Computed values

wurtzite AlN (P63mc, No. 186), complex formed by a C atom occupying a N lattice site and a Li atom occupying an Al lattice site, charge -2, spin 1/2, about C3v symmetry, nucleus: Al with 1 C at 1.89 Å and 3 N at 1.89 to 1.94 Å, 1.89 Å from the atom with the most spin, mean of 3 alike; r2SCAN on HSE06 geometries (remark: the isotropic part lacks core polarization); ²⁷Al Fermi contact coupling A_iso: -36.5 MHz; b(²⁷Al) = (A_∥ − A_iso)/2: 1.63 MHz
α-Al2O3 (R-3c, No. 167), complex formed by a C atom occupying an O lattice site and a F atom occupying an O lattice site, charge 0, spin 1/2, about C1 symmetry, nucleus: Al with 4 O at 1.82 to 2.08 Å and 1 C at 1.97 Å, 1.97 Å from the atom with the most spin; r2SCAN on HSE06 geometries (remark: the isotropic part lacks core polarization); ²⁷Al Fermi contact coupling A_iso: 66.4 MHz; b(²⁷Al) = (A_∥ − A_iso)/2: 8.73 MHz